Calculated properties

crystal  space group  case  functional  γ_surf [J m⁻²]
Ba2CdMnO4  P3121  (10-12) surface  r2SCAN+U  0.79
PdTi5Si12O36  No. 5  (310) facet  DFT-r2SCAN  1.09
ZrGeSi  No. 141  (105) facet  DFT-r2SCAN  1.34
As2P2S7  No. 14  (001) facet  r2SCAN+rVV10  0.18
Zr3WRe5  R-3m  (10-10) surface  DFT-r2SCAN  3.06
Cs2PbS3  C2/m  (10-1) surface  DFT-r2SCAN  0.18
NiPt3Al6  No. 164  (10-10) facet, non-spin-polarized  DFT-r2SCAN  1.63
CsSiC3  No. 164  (0001) facet  DFT-r2SCAN  0.23
BiSb3Te6  No. 160  (11-20) facet  r2SCAN+rVV10  0.53
SnTaN2  No. 194  (0001) facet  DFT-r2SCAN  0.40
Ti2NiAg2  No. 139  (001) facet  DFT-r2SCAN  0.95
BaAl2C2  No. 164  (10-10) facet  DFT-r2SCAN  0.79